## Cs2LiSbCl6 (space group Fm-3m)
r2SCAN+rVV10 results
formation energy: -1.9 eV/atom

## Ba7Mn6O19 (barium manganese oxide) (space group C2/m)
r2SCAN results
bulk elastic modulus: 112 GPa

## Cu2ZrTe3 (copper zirconium telluride) (space group C2/m), (20-1)-oriented surface
r2SCAN results
ionization potential (IP): 4.8 eV

## BaSiP2 (space group C2/c), gap: HSE06, wavelength: 589, thickness: 500
an independent-particle absorption spectrum (r2SCAN, shifted to HSE06's gap) results
theoretical optical absorption edge minus bandgap: 0.76 eV
589 nm refractive index: 3.19
optical birefringence at 589 nm: 0.035